RuCo3Ag (R3m) / r2SCAN meta-GGA / D(E) averaged from about 0.2 eV below to about 0.2 eV above EF: 0.807 states/eV per atom / spin polarization P close to the Fermi level: -29.07 % / maximum local spin moment: 2.019 μ_B
BaN6 (P21/m) / PET-OMat-S (machine-learned potential) / average volume per atom: 17 Å3/atom
CO2 (Pbcn) / GW (G₀W₀@HSE06) / theoretical energy band gap: 11.0 eV
ordered Ba0.5Sr0.5Mg2.5Hg2.5 (Pmmm) / PET-OMat-S (machine-learned potential) / ΔHf: -0.3 eV/atom
Ni4CuIn (F-43m) / DFT (PBEsol) / D(E) averaged from about 0.2 eV below to about 0.2 eV above EF: 0.956 states/eV per atom / polycrystalline shear modulus in the Voigt-Reuss-Hill approximation: 59.75 GPa / Young's modulus (Voigt–Reuss–Hill average): 161.4 GPa / elastic stiffness constant C11: 247.2 GPa / elastic stiffness constant C12: 146.2 GPa / elastic stiffness constant C44: 66.84 GPa
K2Ga2O2TeS (Pmm2) / DFT (PBEsol) / average volume per atom: 23 Å3/atom
TiMn2S6 (C2/m), at 2 GPa / PBEsol+DMFT / max. long-lived d moment (PM state): 2.707 μ_B / max. d-shell μ_inst: 3.021 μ_B
SrCa4MgSe6 (C2/m) / DFT-LDA (remark: doubtful: it includes the strain energy of another functional's geometry) / ΔHf: -1.9 eV/atom
Hf9Ni11 (I4/m) / PET-OMAD-S (machine-learned potential) / average volume per atom: 15 Å3/atom
Ta6AgAu (Pm-3) / MS2 (remark: doubtful: it includes the strain energy of another functional's geometry) / ΔHf: 0.1 eV/atom
CaSbAsO6 (P312) / DFT (PBEsol) / average volume per atom: 12 Å3/atom
α-N (Pa-3), +0.75% shear strain between [001] and [110] / r2SCAN+D3(BJ) / average electron effective mass: 1.76 m_e
Y2ScTiO6 (R-3) / HSE06 hybrid DFT / maximum local spin moment: 0.644 μ_B / median energy of optical transitions: 9.660 eV
Mg2Co3Ga (R-3m) / AM05 / D(E) averaged from about 0.2 eV below to about 0.2 eV above EF: 0.944 states/eV per atom / spin polarization P close to the Fermi level: -54.98 % / maximum local spin moment: 1.310 μ_B
Sc3UCo6Ge2 (P3m1) / HSE06 hybrid DFT / average volume per atom: 14 Å3/atom
PdCoSi4 (R-3m) / DFT (PBEsol) / ΔHf: -0.4 eV/atom
C16H12N8Te2 (P-1) / PET-OMat-S+D3(BJ) (machine-learned potential) / lowest optical-branch frequency at the BZ center (negative for an imaginary mode): 45.64 cm-1
CsCdInCl6 (P312) / DFT (PBEsol) (remark: without LO-TO splitting) / highest Γ-point phonon frequency: 262 cm-1
LiAl2 (Fm-3m) / DFT-LDA / elastic stiffness constant C44: 23.82 GPa / Poisson's ratio from the Hill-averaged bulk and shear moduli: 0.325 / longitudinal wave velocity of the polycrystalline aggregate: 6.161 km/s / aggregate shear-wave velocity VS: 3.138 km/s / Debye temperature from elastic constants: 408.1 K
WAs (Pnma), +3% biaxial strain in the (001) plane, other dimensions held / CHGNet 0.3.0 (machine-learned potential) / elastic strain energy: 21.91 meV per atom / average in-plane normal stress (+ tensile, − compressive): 6.487 GPa
NaBSe2 (I-42d), on the lattice of AgBSe2 / r2SCAN meta-GGA / theoretical smallest direct gap: 3.090 eV
PtAg3Ga4 (R3) / LAK / D(E) averaged from about 0.2 eV below to about 0.2 eV above EF: 0.341 states/eV per atom
ScTiRu (P-62m) / r2SCAN meta-GGA / density: 6.043 g/cm^3 / mean nearest-neighbour (NN) spacing: 2.600 Å / a-axis length: 6.518 Å / c: 4.345 Å / average Ru-site bond length (first coordination sphere): 2.633 Å
Li5SbO4 (C2/m) / DFT-LDA / D(E) averaged from about 0.2 eV below to about 0.2 eV above EF: 0.287 states/eV per atom